Calculated properties

The neutral V_Ti defect (site 1 of 3) in Ti6TaAlC4 (space group P-6m2) (supercell of 48 atoms) was studied in r2SCAN, where its density of states within about 0.4 eV of the Fermi level equals 0.483 states/eV per atom. Within HSE06, VMo7 (space group R-3m) is found to have a density of states within about 0.4 eV of the Fermi level of 0.412 states/eV per atom. Within GFN1-xTB (tight binding), the neutral H_i defect in TiMo3Se8 (space group P-6m2) (supercell of 36 atoms) (remark: doubtful: it relaxed to a cell whose proportions differ from the given one's by over 8%) is found to have a density of states within about 0.4 eV of the Fermi level of 0.493 states/eV per atom. The Pt_Ir defect in Mg3Ir3ZnGa2 (space group P-62m) (substituted fraction x = 1/9) was studied in PBEsol, where its density of states within about 0.4 eV of the Fermi level equals 0.301 states/eV per atom. Within PBEsol, a neutral In-on-Pt antisite (site 3 of 3) in Pt8In2P (space group P4/mmm) (33-atom cell) is found to have a density of states within about 0.4 eV of the Fermi level of 0.311 states/eV per atom. Within HSE06, SrAu3Sn3 (space group Pmmn) is found to have a density of states within about 0.4 eV of the Fermi level of 0.291 states/eV per atom. Zn substituting for Ni in ScNi4Au (space group F-43m) (3.12% Zn) was studied in r2SCAN, where its density of states within about 0.4 eV of the Fermi level equals 0.966 states/eV per atom. Within rMS-RPBEl, Tl3CdSb (space group P2_1/m) is found to have a density of states within about 0.4 eV of the Fermi level of 0.418 states/eV per atom. ZrTe (space group P-6m2) was studied in PBEsol, where its density of states within about 0.4 eV of the Fermi level equals 0.259 states/eV per atom. Within r2SCAN+SOC, Ag2Cu2Al3 (space group R3m) is found to have a density of states within about 0.4 eV of the Fermi level of 0.259 states/eV per atom. TiWRu3Co3 (space group P4mm) was studied in PBEsol, where its density of states within about 0.4 eV of the Fermi level equals 1.109 states/eV per atom. Ta2WGe3Si3 (space group C2) was studied in HSE06, where its density of states within about 0.4 eV of the Fermi level equals 0.215 states/eV per atom. Within HSE06, Ca4CuNi3Si8 (space group C2/m) is found to have a density of states within about 0.4 eV of the Fermi level of 0.238 states/eV per atom and an energy of mixing from CaNiSi2 and CaCuSi2 in the P63/mmc structure of -6.569 meV/atom. Within PBEsol, Sc4ZnN3 (space group P63/mmc) is found to have a density of states within about 0.4 eV of the Fermi level of 0.406 states/eV per atom, a shear modulus (Hill average) of 65.94 GPa, a Young's modulus (Hill average) of 170.3 GPa, an elastic constant C11 of 290.5 GPa, an elastic constant C12 of 90.10 GPa and an elastic constant C13 of 56.51 GPa. Within LDA, the Mn_Cr defect in HfCrN (space group P4/nmm) (substituted fraction x = 1/8) is found to have a density of states within about 0.4 eV of the Fermi level of 0.537 states/eV per atom, a spin polarisation near the Fermi level of 0.64 %, a net spin moment of the cell of 0.165 μB and a largest spin moment on one atom of 0.447 μB. Within r2SCAN, HfZrPd4In2 (space group P-6m2) is found to have a density of states within about 0.4 eV of the Fermi level of 0.549 states/eV per atom. Within PBEsol, a neutral Pd vacancy (site 2 of 3) in Y4Pd3Ge (space group Pmm2) (32-atom cell) is found to have a density of states within about 0.4 eV of the Fermi level of 0.731 states/eV per atom. The Ta_Nb defect (site 3 of 3) in Nb3Si5C8 (space group P3m1) (16.7% Ta substitution) was studied in r2SCAN, where its density of states within about 0.4 eV of the Fermi level equals 0.316 states/eV per atom. The Mn_Fe defect in FePd5Au2 (space group I4/mmm) (substituted fraction x = 1/4) was studied in HSE06, where its density of states within about 0.4 eV of the Fermi level equals 0.441 states/eV per atom and its largest spin moment on one atom equals 4.590 μB. The Sb_Te defect (next to 3 Pb and 3 Sn) in Pb3Sn2HgTe6 (space group P-1) (substituted fraction x = 1/18) was studied in PBEsol, where its density of states within about 0.4 eV of the Fermi level equals 0.340 states/eV per atom. Within HSEsol, SrMgCu2Ga2 (space group C2/m) is found to have a density of states within about 0.4 eV of the Fermi level of 0.325 states/eV per atom. A neutral Pd vacancy (14-fold site) in Pd3Au2In2 (space group R-3m) (28-atom cell) was studied in HSE06, where its density of states within about 0.4 eV of the Fermi level equals 0.288 states/eV per atom. Within r2SCAN, a neutral N vacancy (site 3 of 3) in WMo5N3 (space group P3m1) (36-atom cell) is found to have a density of states within about 0.4 eV of the Fermi level of 0.600 states/eV per atom. Within HISS, rhombohedral perovskite LaCuO3 is found to have a density of states within about 0.4 eV of the Fermi level of 0.165 states/eV per atom.